Simulation summary

r2SCAN meta-GGA predicts that hexagonal Rh₃W (P6₃/mmc) has an ω_p (E ∥ a) of 4.3 eV and a c-axis plasma frequency of 4.9 eV.
r2SCAN meta-GGA gives Ag2BeSnS4 (I-42m) a largest ω_LO among the polar modes of 557 cm⁻¹.
r2SCAN meta-GGA predicts that orthorhombic SrGeOS (Pbcm) (at 300 K) has a heat-carrier mean free path (median) of 41 nm, a median phonon group velocity (heat-carrying modes) of 2.2 km/s and a τ_median of heat-conducting phonons of 16 ps.
HSE06 with spin–orbit coupling gives holes in Zr2TiNi4Sb4 (I-42m) a Seebeck coefficient α for a doping density of 1e+18/cm³ at 600 K of 578 μV/K, a Seebeck coefficient α for a doping density of 1e+19/cm³ at 600 K of 416 μV/K, a Seebeck coefficient α for a doping density of 1e+20/cm³ at 600 K of 223 μV/K and a Seebeck coefficient α for a doping density of 1e+21/cm³ at 600 K of 100 μV/K.
r2SCAN+rVV10 predicts that orthorhombic Mg₂BaSe₃ (Immm) (at 300 K) has a cubic-to-harmonic force ratio in percent at classical thermal displacements of 20, a 4ph percentage of the scattering rate of heat-carrying modes of 14 and a percentage of lattice thermal conductivity from wave-like tunnelling of 6.
r2SCAN meta-GGA predicts that stannite-type copper zinc tin sulphide has a static k value of 12.0.
r2SCAN meta-GGA gives trigonal CaSiTeO₆ (P312) (at 300 K) a heat-carrier mean free path (median) of 47 nm, a median phonon group velocity (heat-carrying modes) of 3.8 km/s and a τ_median of heat-conducting phonons of 11 ps.
r2SCAN meta-GGA gives orthorhombic SnAl₂O₄ (Ama2) a frequency of the strongest IR mode of 767 cm⁻¹, an integrated molar absorption coefficient of the strongest IR band of 551 km/mol, a sum of IR intensities of 5230 km/mol and a largest ω_LO among the polar modes of 994 cm⁻¹.
r2SCAN meta-GGA gives YAg3F6 (R-3c) (remark: has imaginary modes; without LO-TO splitting) a highest phonon wavenumber at q = 0 (without LO–TO splitting) of 489 cm⁻¹.
r2SCAN+rVV10 gives trigonal Ca₃Te₂S (P3̄m1) (at 600 K) an upper cut-off frequency enclosing 50% of the integrated spectral thermal conductivity κ(ω) of 51 cm⁻¹ and an upper cut-off frequency enclosing 90% of the integrated spectral thermal conductivity κ(ω) of 141 cm⁻¹.
r2SCAN meta-GGA gives SrPd4O8 (R-3m) (at 300 K) an upper cut-off frequency enclosing 50% of the integrated spectral thermal conductivity κ(ω) of 79 cm⁻¹ and an upper cut-off frequency enclosing 90% of the integrated spectral thermal conductivity κ(ω) of 252 cm⁻¹.
r2SCAN+U and HSE06 gives monoclinic V₂MgO₄ (Cm) a static k value of 11.8.
HSE06 with spin–orbit coupling gives p-type transport in calcium metagermanate wollastonite (remark: The holes are so heavy that they may hop rather than move in bands, which the calculation assumes) a largest ratio of power factor to scattering time at 300 K of 3.7 ×10¹⁰ W/(m K² s), a largest ratio of power factor to scattering time at 600 K of 4.5 ×10¹⁰ W/(m K² s) and a largest ratio of power factor to scattering time at 900 K of 5.1 ×10¹⁰ W/(m K² s).
HSE06 with spin–orbit coupling predicts that electrons in BaCl2·2H2O (P21/c) has a largest ratio of power factor to scattering time at 300 K of 2.7 ×10¹⁰ W/(m K² s), a largest ratio of power factor to scattering time at 600 K of 7.2 ×10¹⁰ W/(m K² s) and a largest ratio of power factor to scattering time at 900 K of 13 ×10¹⁰ W/(m K² s).
r2SCAN meta-GGA predicts that tetragonal CdMgS₂ (P4̄m2) (at 300 K) has a heat-carrier mean free path (median) of 96 nm, a median phonon group velocity (heat-carrying modes) of 2.6 km/s and a τ_median of heat-conducting phonons of 38 ps.
r2SCAN with spin–orbit coupling predicts that electrons in Zn2NBr (Pna21) has a largest ratio of power factor to scattering time at 300 K of 2.0 ×10¹⁰ W/(m K² s), a largest ratio of power factor to scattering time at 600 K of 5.5 ×10¹⁰ W/(m K² s) and a largest ratio of power factor to scattering time at 900 K of 9.9 ×10¹⁰ W/(m K² s).